First-principles data

CdGeNa2O4 (Pc) by r²SCAN => m*_DOS,e 0.38 m_0, m*_e along the lightest axis 0.37 m_0, m*_e along the heaviest axis 0.40 m_0, vertical energy gap from the conduction band edge to the next band up 3.21 eV, hole density-of-states effective mass 14.43 m_0, smallest principal effective mass of holes 6.72 m_0